- BeK$_{4}$P$_{2}$ in R-3m: r2SCAN+rVV10 300 K lattice thermal conductivity (LTC) in the lowest-κ direction from r2SCAN Boltzmann transport calculations 1.52 W/(m K), average phonon broadening relative to mode frequency at 300 K from the BTE with the r2SCAN functional 4.0 %, κ$_{L}$,max/κ$_{L}$,min at 300 K (r2SCAN, BTE) 1.14, phonon mean-free-path at a normalised accumulated thermal conductivity of 0.5 at 300 K (Peierls–Boltzmann equation, r²SCAN) 14.1 nm, mean κ$_{lat}$ at 300 K with no phonon–isotope scattering (r2SCAN phonon BTE) 1.66 W/(m K), largest eigenvalue of κ$_{lat}$ (r2SCAN, phonon BTE, T = 300 K) 1.72 W/(m K)
- Pd3P2S8 in P-3m1: r2SCAN+rVV10 300 K lattice thermal conductivity (LTC) in the lowest-κ direction from r2SCAN Boltzmann transport calculations 2.37 W/(m K), Wigner coherence term as a fraction of the total lattice thermal conductivity at 300 K (r2SCAN, Boltzmann transport) 3 %, mode-averaged phonon linewidth normalized by frequency at 300 K in r2SCAN with van der Waals corrections 0.8 %, κ$_{lat}$ anisotropy (most conductive over least conductive direction) at T = 300 K in r2SCAN with a dispersion correction 1.3, phonon mean-free-path at a normalised accumulated thermal conductivity of 0.5 at 300 K (Peierls–Boltzmann equation, r²SCAN) 36.7 nm, mean κ$_{lat}$ at 300 K with no phonon–isotope scattering (r2SCAN phonon BTE) 2.85 W/(m K)
- alpha-ZrNCl: r2SCAN+rVV10 300 K lattice thermal conductivity (LTC) in the lowest-κ direction from r2SCAN Boltzmann transport calculations 1.20 W/(m K), average phonon broadening relative to mode frequency at 300 K from the BTE with the r2SCAN functional 1.7 %, κ$_{lat}$ anisotropy (most conductive over least conductive direction) at T = 300 K in r2SCAN with a dispersion correction 16.2, phonon mean-free-path at a normalised accumulated thermal conductivity of 0.5 at 300 K (Peierls–Boltzmann equation, r²SCAN) 27.9 nm, mean κ$_{lat}$ at 300 K with no phonon–isotope scattering (r2SCAN phonon BTE) 11.59 W/(m K), lattice thermal conductivity along the most conductive direction at 300 K (dispersion-corrected r2SCAN) 19.4 W/(m K)
- CuLa$_{2}$CsSe$_{4}$ in Cmcm: r2SCAN+rVV10 300 K lattice thermal conductivity (LTC) in the lowest-κ direction from r2SCAN Boltzmann transport calculations 1.52 W/(m K), coherence fraction κ$_{C}$/(κ$_{P}$ + κ$_{C}$) at 300 K in vdW-corrected r2SCAN 8 %, mode-averaged phonon linewidth normalized by frequency at 300 K in r2SCAN with van der Waals corrections 2.4 %, κ$_{L}$,max/κ$_{L}$,min at 300 K (r2SCAN, BTE) 1.70, phonon mean-free-path at a normalised accumulated thermal conductivity of 0.5 at 300 K (Peierls–Boltzmann equation, r²SCAN) 30.8 nm, mean κ$_{lat}$ at 300 K with no phonon–isotope scattering (r2SCAN phonon BTE) 1.96 W/(m K)
- Mg$_{2}$SrSb$_{2}$ in P-3m1: r2SCAN+rVV10 300 K lattice thermal conductivity (LTC) in the lowest-κ direction from r2SCAN Boltzmann transport calculations 7.79 W/(m K), Wigner coherence term as a fraction of the total lattice thermal conductivity at 300 K (r2SCAN, Boltzmann transport) 1 %, κ$_{L}$,max/κ$_{L}$,min at 300 K (r2SCAN, BTE) 1.06, phonon mean-free-path at a normalised accumulated thermal conductivity of 0.5 at 300 K (Peierls–Boltzmann equation, r²SCAN) 45.6 nm, mean κ$_{lat}$ at 300 K with no phonon–isotope scattering (r2SCAN phonon BTE) 8.26 W/(m K), τ$_{4ph}$⁻¹/τ$_{tot}$⁻¹ for heat-carrying modes (r2SCAN-BTE, T = 300 K) 11 %